Formula  Symmetry  Case  Theory  Remark  Result
Ti2CN  I41/amd  Ta on Ti's site, an ordered alloy  optB86b-vdW on r2SCAN geometries  not checked against measurements  solution energy of Ta relative to bulk Ta and bulk Ti 0.85 eV
Ta2C (tantalum hemicarbide)  P-3m1  palladium interstitial  RPBE on r2SCAN geometries  not checked against measurements  E_sol(Pd) vs. bulk Pd 5.54 eV
Nb4N3  I4/mmm  rhenium interstitial  optB86b-vdW on r2SCAN geometries  not checked against measurements  E_sol(Re) vs. bulk Re 7.09 eV
NbSi2 (niobium disilicide)  P6222  V_Nb–P complex, P in a Nb vacancy surrounded by 4 Nb and 9 Si, Si host atoms displaced from ideal sites, vacancy creation included, P supplied from P2 gas, removed Nb to pure Nb  r²SCAN  not checked against measurements  heat of solution without zero-point correction 3.71 eV; dissolution energy including zero-point vibrational energy 3.73 eV
NbB2 (niobium diboride)  P6/mmm  calcium-for-niobium substitution  optB86b-vdW on r2SCAN geometries  not checked against measurements  solution energy of Ca relative to bulk Ca and bulk Nb 0.73 eV
ScAl  Pm-3m  chromium-for-aluminum substitution  r²SCAN  not checked against measurements  solution energy of Cr relative to bulk Cr and bulk Al 0.91 eV
atomic Ca incorporated interstitially in silicon-rich a-SiN:H ([H] = 13 at.%)  -  q = 0, average of the lowest-energy sites of the cells  r2SCAN+rVV10 on r2SCAN geometries  not checked against measurements; the glass is a bond-switching model  solution energy with bulk calcium as the reference state -1.31 eV; incorporation energy relative to an isolated Ca atom -3.54 eV
NbC (niobium carbide)  Fm-3m  lanthanum-for-niobium substitution, Δμ_i ≤ 0 and vacancy E_f ≥ 0 as the only bounds on the rich limits, no limits from other compounds  r²SCAN  not checked against measurements; may not be converged with the cell's size  solution energy of La under Nb-rich conditions, relative to bulk La 2.70 eV; solution energy of La under C-rich conditions, relative to bulk La 2.64 eV